Simulation summary

We ran r²SCAN+rVV10//rev-vdW-DF2 on the elementary step CHCHCCHO* + * → CHCHCCH* + O* on Ir(100) (remark: the same calculation in rev-vdW-DF2 missed its lab check; the barrier may be too low, as DFT didn't follow the whole path) and found that its activation barrier from the adsorbed reactant is 1.26 eV.

We ran r2SCAN meta-GGA on Pca2₁ Hf<sub>0.5</sub>Zr<sub>0.5</sub>O<sub>2</sub> with 6.25% Sn on the cation sites ((111) film at +2% biaxial strain, one quasi-random Hf15Zr15Sn2O64 cell, single domain, axis 1 the long one and 3 along the polarization as counted from fluorite) (remark: not checked against measurements) and found that its elastic constant C44 is 84 GPa, its elastic constant C55 is 49 GPa and its elastic constant C66 is 102 GPa.